Simulation summary

Within HSE, a film with its surfaces parallel to the (100) planes of SrZnAsF (around 8 Å in thickness) is found to have an electron affinity (EA) of 2.27 eV.